DFT results

low-density amorphous InGaZnO₄ (4.75 g/cm³), O atom (bonded to 1 In and 2 Ga at 1.84 to 2.18 Å), pristine structure from quench run 2; HSE06 on r²SCAN geometries (remark: such values missed their lab check; a learned potential made the glass); NQCC C_Q for ¹⁷O 4.26 MHz